Within DFT-LDA, Tl$_2$LiMnH$_6$ (space group P-3m1, no. 164) is found to have an orbital moment of the most magnetic element of 0.002 μB, a Poisson's ratio (Hill average) of 0.291, a longitudinal speed of sound in a polycrystal of 2.389 km/s, a transverse speed of sound in a polycrystal of 1.296 km/s and an elastic Debye temperature of 195.0 K.